Calculated properties

crystal; space group; theory; remark; formation energy [eV atom⁻¹]
HoCd2; P6/mmm, no. 191; DFT-PBEsol; doubtful; -0.36
PrCu2Si2; I4/mmm, no. 139; DFT-r2SCAN; -; -0.64
Ba2LaRu6Sb6; Fmmm, no. 69; DFT-PBEsol; doubtful: it relaxed to a cell whose proportions differ from the given one's by over 8%; -0.41
ScZrSe; P4/nmm, no. 129; DFT-PBEsol; -; -1.06